Ni2IrGe (nickel iridium germanide) in P4/mmm was studied in r²SCAN, where its lightness (L*) equals 83, its a* (CIELAB colour) equals 2, its CIELAB yellow-blue coordinate b* equals 2 and its C* equals 2.
YAuGa in C2/m was studied in r²SCAN, where its lightness (L*) equals 76, its a* (CIELAB colour) equals 2, its CIELAB yellow-blue coordinate b* equals 8 and its C* equals 8.
Within r²SCAN, the Ca-Ag-Ga compound CaAg2Ga in Pnma is found to have a lightness (L*) of 83, an a* (CIELAB colour) of -1, a CIELAB yellow-blue coordinate b* of -2 and a C* of 2.
Within r²SCAN, Pd6AgSb in P4/mmm is found to have a lightness (L*) of 82, an a* (CIELAB colour) of 2, a CIELAB yellow-blue coordinate b* of 3 and a C* of 4.
the La-Ni-Cu compound La3Ni4Cu2 in C2/m was studied in r²SCAN, where its lightness (L*) equals 79, its a* (CIELAB colour) equals 0.00, its CIELAB yellow-blue coordinate b* equals 1 and its C* equals 1.
Ti3Ru4Si (titanium ruthenium silicide) in R-3m was studied in r²SCAN, where its lightness (L*) equals 81, its a* (CIELAB colour) equals 1, its CIELAB yellow-blue coordinate b* equals 1 and its C* equals 1.
Within r²SCAN, Pt7SnP2 (platinum tin phosphide) in I4/mmm is found to have a lightness (L*) of 79, an a* (CIELAB colour) of 1, a CIELAB yellow-blue coordinate b* of 4 and a C* of 4.
the Y-Pd-Al compound Y2Pd4Al3 in Cmce was studied in r²SCAN, where its lightness (L*) equals 78, its a* (CIELAB colour) equals 1, its CIELAB yellow-blue coordinate b* equals 10 and its C* equals 10.